ZnTi2 in P63/mmc, in the unit cell of Ti2Al; AM05; density of electronic states g(E) within roughly 0.2 eV on either side of the Fermi level 1.724 states/eV per atom; maximum local spin moment 0.000 μ_B
Cu2Mg2Ba in I4/mmm; HSE12s; density of electronic states g(E) within roughly 0.2 eV on either side of the Fermi level 0.479 states/eV per atom
Ni4PtNb in F-43m; AM05; density of electronic states g(E) within roughly 0.2 eV on either side of the Fermi level 0.796 states/eV per atom
LaScGa2 in P4/mmm; optB88-vdW; density of electronic states g(E) within roughly 0.2 eV on either side of the Fermi level 0.627 states/eV per atom; mean Fermi velocity ⟨vF⟩ 3.660 10⁵ m/s